At the PW91 level, TaCrN2 [Pmm2] (on the lattice of TaWN2) shows a density of states within about 0.2 eV of the Fermi energy of 0.487 states/eV per atom, an average electron speed at the Fermi level of 2.039 10⁵ m/s, a spin polarisation near the Fermi level of 65.26 % and a highest spin magnetic moment among all atomic sites of 1.012 Bohr magnetons.

At the DFT (PBE) level, CuNi [Cmmm, no. 65] (remark: doubtful) shows a density of states within about 0.2 eV of the Fermi energy of 0.845 states/eV per atom.

According to DFT (r2SCAN), CaGe₂Pd₂ [I4/mmm, no. 139] (-1.5% biaxial strain in the (001) plane) has a density of states within about 0.2 eV of the Fermi energy of 0.507 states/eV per atom and an average in-plane stress (tensile positive) of -1.664 GPa.

At the WC level, CRuW [R3m, no. 160] shows a density of states within about 0.2 eV of the Fermi energy of 0.611 states/eV per atom and an average electron speed at the Fermi level of 3.394 10⁵ m/s.

According to DFT (r2SCAN), Co4TiAl3 [Im-3m] has a density of states within about 0.2 eV of the Fermi energy of 0.335 states/eV per atom, a spin polarisation near the Fermi level of 93.68 % and a highest spin magnetic moment among all atomic sites of 0.534 Bohr magnetons.

According to optB88-vdW, hafnium ditelluride [P3̄m1, no. 164] has a density of states within about 0.2 eV of the Fermi energy of 0.152 states/eV per atom and an average electron speed at the Fermi level of 3.671 10⁵ m/s.

At the DFT (PBEsol) level, Al₂PtRh [P4/mmm, no. 123] (on the lattice of RhNiAl2) shows a density of states within about 0.2 eV of the Fermi energy of 0.517 states/eV per atom and an average electron speed at the Fermi level of 4.952 10⁵ m/s.

At the optB88-vdW level, ordered Sn₀.₅Ge₀.₅Te [Pmn2₁, no. 31] (-2.25% biaxial strain in the (010) plane) (remark: doubtful) shows a density of states within about 0.2 eV of the Fermi energy of 0.057 states/eV per atom.

According to vdW-DF-cx, NiCoPt2 [Cmmm] (-1% biaxial strain in the (010) plane) has a density of states within about 0.2 eV of the Fermi energy of 1.282 states/eV per atom, an average electron speed at the Fermi level of 2.997 10⁵ m/s, a spin polarisation near the Fermi level of -57.58 % and a highest spin magnetic moment among all atomic sites of 1.762 Bohr magnetons.

According to DFT (PBE), hcp Y [P63/mmc] has a density of states within about 0.2 eV of the Fermi energy of 1.935 states/eV per atom, an average electron speed at the Fermi level of 2.886 10⁵ m/s, a direction-averaged Drude plasma frequency of 3.960 eV, a ħω_p,ab of 3.313 eV, a Drude plasma energy ħω_p along the c axis of 5.010 eV and a mean ρ0 × λ over crystal directions of 10.38 10⁻¹⁶ Ω m².

According to DFT (PBEsol), CNa₆Te [R3̄m, no. 166] has a density of states within about 0.2 eV of the Fermi energy of 0.408 states/eV per atom.

According to DFT (LDA), Mn₂Si₂Sm [I4/mmm, no. 139] (-1% biaxial strain in the (001) plane) has a density of states within about 0.2 eV of the Fermi energy of 2.429 states/eV per atom, a spin polarisation near the Fermi level of 77.38 % and a highest spin magnetic moment among all atomic sites of 5.377 Bohr magnetons.

At the rev-vdW-DF2 level, GeHgNP [P6̄m2, no. 187] (remark: doubtful: the k-mesh, or the interpolation on it, may be too coarse) shows a density of states within about 0.2 eV of the Fermi energy of 0.865 states/eV per atom and an average electron speed at the Fermi level of 3.173 10⁵ m/s.

According to DFT (PBE), NiAl7 [I4/mmm] (+3.6% biaxial strain in the (001) plane) has a density of states within about 0.2 eV of the Fermi energy of 0.341 states/eV per atom.

According to DFT (PBEsol), AuMn₂O₄Ti [Pmmm, no. 47] has a density of states within about 0.2 eV of the Fermi energy of 0.213 states/eV per atom, a spin polarisation near the Fermi level of -64.19 % and a highest spin magnetic moment among all atomic sites of 4.184 Bohr magnetons.

According to PBE+rVV10L, MnV₃ [Cmmm, no. 65] (+1.2% uniaxial strain along [001]) has a density of states within about 0.2 eV of the Fermi energy of 0.984 states/eV per atom, an E_strain of 1.129 meV per atom and a uniaxial stress σ (positive in tension) of 2.394 GPa.

According to DFT (PBE), WGeSi [I4mm] (-1% biaxial strain in the (001) plane) has a density of states within about 0.2 eV of the Fermi energy of 0.190 states/eV per atom, an average electron speed at the Fermi level of 4.838 10⁵ m/s, an E_strain of 4.348 meV per atom and an average in-plane stress (tensile positive) of -4.663 GPa.

At the DFT (PBEsol) level, Mg₄Pd [Ccce, no. 68] shows a density of states within about 0.2 eV of the Fermi energy of 0.371 states/eV per atom.

According to DFT (r2SCAN), AlIn₄N₂Sb₃ [R3m, no. 160] (remark: doubtful) has a density of states within about 0.2 eV of the Fermi energy of 0.161 states/eV per atom.

At the DFT (PBEsol) level, Co₂CuNi [P6̄m2, no. 187] shows a density of states within about 0.2 eV of the Fermi energy of 0.948 states/eV per atom, an average electron speed at the Fermi level of 3.109 10⁵ m/s, a spin polarisation near the Fermi level of -64.68 % and a highest spin magnetic moment among all atomic sites of 1.715 Bohr magnetons.

According to DFT (r2SCAN), Co₂PtSi₄Zr [Pm, no. 6] (at 8 GPa) has a density of states within about 0.2 eV of the Fermi energy of 0.387 states/eV per atom.

At the DFT (LDA) level, In2GaSb3 [P3m1] (+1% biaxial strain in the (0001) plane) (remark: doubtful) shows a density of states within about 0.2 eV of the Fermi energy of 0.035 states/eV per atom.

At the optB86b-vdW level, CuRuTi₂ [P4/mmm, no. 123] shows a density of states within about 0.2 eV of the Fermi energy of 0.970 states/eV per atom and an average electron speed at the Fermi level of 2.611 10⁵ m/s.

According to DFT (r2SCAN), AgIn₂ [I4/mmm, no. 139] (at 2 GPa) has a density of states within about 0.2 eV of the Fermi energy of 0.401 states/eV per atom and an average electron speed at the Fermi level of 12.06 10⁵ m/s.